Formula & Case & Method & Remark & Result \\
\hline
reaction SiH$_{2}$I$_{2}$* → SiH$_{2}$I* + I* on Si-terminated Mo$_{3}$Si(110) precovered with 3.0 CO per nm² & cell cross-section 1.35 nm^2 & RPBE//rev-vdW-DF2 & not checked against measurements; it may split as it lands; an adsorbed state may be short-lived & surface reaction energy ΔE, each adsorbate in its own cell -0.33 eV \\
acac_ad + CH$_{3}$OH_ad → Hacac_ad + CH$_{3}$O_ad on the (100) surface of Rh & Hacac: acetylacetone (enol), acac: acetylacetonate & optB88-vdW//rev-vdW-DF2 & not checked against measurements & surface reaction energy ΔE, each adsorbate in its own cell -0.37 eV \\
elementary step Si$_{3}$H$_{8}$(ads) → SiH$_{3}$SiH$_{2}$SiH$_{2}$(ads) + H(ads) on CO-precovered (5.7 nm⁻²) δ-Ni$_{2}$Si(100) with Ni termination, indexed in the b < a < c setting & cell cross-section 1.05 nm^2 & RPBE//rev-vdW-DF2 & not checked against measurements; the layer rearranges into a higher form than its reference, and a lower one may exist; it may split as it lands & surface reaction energy ΔE, each adsorbate in its own cell -0.15 eV \\
CH$_{3}$CH$_{2}$OH* → CH$_{3}$CH$_{2}$O* + H* on Ir(111) precovered with 1.9 hfac nm⁻² & 1.61 nm² cell, hfac: hexafluoroacetylacetonate & RPBE//rev-vdW-DF2 & not checked against measurements & surface reaction energy ΔE, each adsorbate in its own cell 0.33 eV \\
hydroxylated α-cristobalite SiO$_{2}$(101) (single silanols, 4.9 OH/nm²) & reaction O-SiH(NMe2)2* + OH → O-SiH(NMe2)(NMeCH2)* + H2O (hydrogen abstraction by a radical; following O-H* + SiH(NMe2)3 → O-SiH(NMe2)2* + HNMe2; the grafted Si is bonded to one O of the surface), slab area 1.63 nm² per cell & r²SCAN+rVV10 & not checked against measurements & energy of the separated products relative to the separated reactants -1.15 eV; energy of the adsorbed products relative to the separated reactants, prior to desorption -1.93 eV; energy cost of releasing the product molecule from the surface into the gas phase 0.78 eV \\
reaction Ni(EtCp)* + H* → Ni* + EtCpH* on Al-terminated Ni2Al3(10-11) & EtCpH: 1-ethylcyclopentadiene & rev-vdW-DF2 & this method puts whole depositions too far uphill & surface reaction energy ΔE, each adsorbate in its own cell 0.98 eV \\
adsorbed HCOOH splitting into adsorbed HCO and OH on Ru(10$\bar{1}$5) predosed with 1.8 (Cp) per nm² & cell cross-section 1.69 nm^2 & optB88-vdW//rev-vdW-DF2 & not checked against measurements & surface reaction energy ΔE, each adsorbate in its own cell -1.01 eV \\
reaction NH$_{3}$* + I* → NH$_{2}$* + HI* on the Co/Si-terminated CoSi$_{2}$(110) surface & - & r²SCAN+rVV10//rev-vdW-DF2 & not checked against measurements & surface reaction energy ΔE, each adsorbate in its own cell 1.09 eV \\